crystal; symmetry; system; theory; remark; result
TaW3Se7Te; P3m1; -; rev-vdW-DF2; -; D(E) averaged from about 0.4 eV below to about 0.4 eV above E_F 0.265 states/eV per atom
Ta3Mo3S5NSe6; -; sheet, close pair; DFT (LDA); doubtful: the cells may differ in a second way, such as a distortion that only some of them made, so their differences needn't come from the stated change; D(E) averaged from about 0.4 eV below to about 0.4 eV above E_F 0.429 states/eV per atom
CaMn4Al8; #139; neutral point defect V_Mn, 26-atom supercell; DFT (r2SCAN); -; "D(E) averaged from about 0.4 eV below to about 0.4 eV above E_F 0.518 states/eV per atom; degree of spin polarisation around E_F -24.58 %; net spin magnetisation per cell 17.08 μ_B; max. atomic spin moment m_s 2.784 μ_B"
Ge5Si4C; #44; point defect Al_Si (site 1 of 4), 1 of 20 replaced; hybrid DFT (HSE06); -; D(E) averaged from about 0.4 eV below to about 0.4 eV above E_F 0.082 states/eV per atom
Sc8C3O; #166; -; DFT (LDA); -; D(E) averaged from about 0.4 eV below to about 0.4 eV above E_F 0.763 states/eV per atom
Ba2Al; #189; point defect Sn_Al (3-fold site), Sn doping level: 16.7%; DFT (LDA); -; D(E) averaged from about 0.4 eV below to about 0.4 eV above E_F 1.166 states/eV per atom
La3PSe2; #12; -; r²SCAN+SOC; -; D(E) averaged from about 0.4 eV below to about 0.4 eV above E_F 0.456 states/eV per atom
Sr2Fe3O3S2; Pbam; neutral O vacancy (3-fold site), 40-atom cell; DFT (LDA); -; "D(E) averaged from about 0.4 eV below to about 0.4 eV above E_F 0.609 states/eV per atom; degree of spin polarisation around E_F -47.82 %; net spin magnetisation per cell 41.13 μ_B; max. atomic spin moment m_s 3.145 μ_B"
inverse Heusler Fe2CoGe; -; point defect Cd_Ge, 1 of 8 replaced; r²SCAN-L; -; "D(E) averaged from about 0.4 eV below to about 0.4 eV above E_F 0.629 states/eV per atom; degree of spin polarisation around E_F -9.85 %; net spin magnetisation per cell 41.79 μ_B; max. atomic spin moment m_s 2.664 μ_B"
Ti3NTe; Cmcm; -; optB88-vdW; -; D(E) averaged from about 0.4 eV below to about 0.4 eV above E_F 0.723 states/eV per atom
Ge14SbSe20; #148; -; DFT (LDA); -; D(E) averaged from about 0.4 eV below to about 0.4 eV above E_F 0.478 states/eV per atom
PdAuIn4; P4/mmm; -; DFT (LDA); -; D(E) averaged from about 0.4 eV below to about 0.4 eV above E_F 0.376 states/eV per atom
Co2Hf3Ge4; #12; -; r²SCAN+rVV10; doubtful: a missing or small moment may come from starting with too little spin, or none; D(E) averaged from about 0.4 eV below to about 0.4 eV above E_F 0.531 states/eV per atom
ScB4; #127; point defect Zr_Sc, 1 of 8 replaced; r²SCAN+D3(BJ)-ATM; -; D(E) averaged from about 0.4 eV below to about 0.4 eV above E_F 0.126 states/eV per atom
tungsten tetraboride; #194; neutral point defect H_i, 40-atom supercell; BEEF-vdW; -; D(E) averaged from about 0.4 eV below to about 0.4 eV above E_F 0.095 states/eV per atom
HfZr6In; P4/mmm; -; DFT-PBEsol; -; D(E) averaged from about 0.4 eV below to about 0.4 eV above E_F 1.188 states/eV per atom